| Formula | Symmetry | Case | Theory | Remark | Result |
|---|---|---|---|---|---|
| pyrite-type SnO2 | - | Mo substitutional on Sn (MoSn), 6.25% Mo | r2SCAN+D3(BJ) | doubtful: the run may have ended in a false, metastable or unconverged electronic or spin state | theoretical gap between the highest occupied and lowest unoccupied levels 0.000 eV |
| ordered AlP0.25As0.25Sb0.5 | R3m | Ge substitutional on Al (GeAl) (next to 1 As and 3 P), 1 in 16 | DFT-LDA | - | theoretical gap between the highest occupied and lowest unoccupied levels 0.000 eV |
| SnWO5 | C2 | Al substitutional on Sn (AlSn), 1 in 4 | DD-PBE0 | - | theoretical gap between the highest occupied and lowest unoccupied levels 1.939 eV; net magnetic moment of the simulation cell (spin only) 1 μ_B; maximum local spin moment 0.730 μ_B |
| CoAsO4 | Pnc2 | Ge substitutional on As (GeAs), 1 in 4 | HSE06 hybrid DFT | - | theoretical gap between the highest occupied and lowest unoccupied levels 1.523 eV; net magnetic moment of the simulation cell (spin only) 1 μ_B; maximum local spin moment 0.787 μ_B |
| Ag3AsS4 | Pmn2_1 | - | HISS | - | theoretical gap between the highest occupied and lowest unoccupied levels 2.070 eV |
| chalcopyrite CdSnAs2 | - | P substitutional on As (PAs), 1 in 20 | DFT (PBEsol) | - | theoretical gap between the highest occupied and lowest unoccupied levels 0.000 eV |
| Tl2TiFCl4 | P4/mmm | Se substituting for Cl, 1 in 16 | r2SCAN meta-GGA | - | theoretical gap between the highest occupied and lowest unoccupied levels 0.384 eV |
| tetragonal PdS | - | - | vdW-DF-cx | - | theoretical gap between the highest occupied and lowest unoccupied levels 0.000 eV |
| In6GaN7 | R-3 | - | DFT-LDA | - | theoretical gap between the highest occupied and lowest unoccupied levels 0.109 eV |
| RbVOBr4 | C2 | - | HISS | - | theoretical gap between the highest occupied and lowest unoccupied levels 2.492 eV |
| In2Ga2AsSb3 | P3m1 | Te substituting for As, 1 in 4 | HSEsol | - | theoretical gap between the highest occupied and lowest unoccupied levels 0.000 eV |
| CdSnP2 chalcopyrite | - | Ni substitutional on Cd (NiCd), 25% Ni | r2SCAN+rVV10 | - | theoretical gap between the highest occupied and lowest unoccupied levels 0.000 eV |
| LaPd3S4 | Pm-3n | P substitutional on S (PS), 1 in 16 | DFT (PBEsol) | - | theoretical gap between the highest occupied and lowest unoccupied levels 0.000 eV |
| TiS3 | P2_1/m | I substitutional on S (IS) (site 1 of 3), 8.33% I | r2SCAN+D3(BJ) | - | theoretical gap between the highest occupied and lowest unoccupied levels 0.000 eV |
| BaRh2Si9 | P-1 | - | r2SCAN meta-GGA | - | theoretical gap between the highest occupied and lowest unoccupied levels 0.127 eV |
| ordered MoS1.25Se0.25Te0.5 | Pm | neutral S vacancy (VS) (site 3 of 5), 24-atom cell | HSE06+D3(BJ) | - | theoretical gap between the highest occupied and lowest unoccupied levels 0.000 eV |
| Ga7As6Sb | Cm | Ge substitutional on As (GeAs) (site 1 of 3), 1 in 12 | vdW-DF3-opt2 | - | theoretical gap between the highest occupied and lowest unoccupied levels 0.000 eV |
| In2Al2BAs5 | R3m | Hf substitutional on In (HfIn) (site 2 of 2), 1 in 8 | r2SCAN+rVV10 | doubtful: the moment doesn't fit the electron count, so bands are partly filled on this k-mesh | theoretical gap between the highest occupied and lowest unoccupied levels 0.000 eV |
| CaO | P6_3/mmc | P substitutional on O (PO), 1 in 16 | r2SCAN50 | - | theoretical gap between the highest occupied and lowest unoccupied levels 4.437 eV; net magnetic moment of the simulation cell (spin only) 1 μ_B; maximum local spin moment 0.371 μ_B |
| laitakarite (Bi4Se3) | - | - | HSE06 hybrid DFT | - | theoretical gap between the highest occupied and lowest unoccupied levels 0.000 eV |
| ordered In0.5Ga0.5P0.25As0.75 | Pm | neutral P antisite on the In site (PIn) (site 2 of 4), 32-atom cell | r2SCAN meta-GGA | - | theoretical gap between the highest occupied and lowest unoccupied levels 0.000 eV |
| Zn13Fe2S6Se9 | P1 | close pair | TASK | - | theoretical gap between the highest occupied and lowest unoccupied levels 0.795 eV |
| InGa5P6 | R3 | Si substitutional on In (SiIn), 1 in 4 | r2SCAN+D3(BJ)-ATM | - | theoretical gap between the highest occupied and lowest unoccupied levels 0.000 eV |
| Pt3S4Te2 | C2/m | - | HSE06+D3(BJ) | - | theoretical gap between the highest occupied and lowest unoccupied levels 0.174 eV |